compound  symmetry  system  theory  remark  classical electron capture barrier at charge +2 from the configuration coordinate diagram [eV]  electron capture barrier from Marcus theory (initial charge state +2) [eV]  classical barrier to hole trapping by the defect in charge state +1, from configuration-coordinate curves [eV]  Marcus barrier height for hole trapping at the defect with charge +1 [eV]
InGaZnO4  P2/m  substitutional Sb impurity at the Ga site, ordered-cation model, N↑ − N↓ equivalent to 0 μB at q = +2 and 1 μB at q = +1  r²SCAN  one charge is never the lowest (negative U); from an extrapolated curve; such barriers missed their lab check, and real ones can be far lower  0.14  0.18  0.05  0.14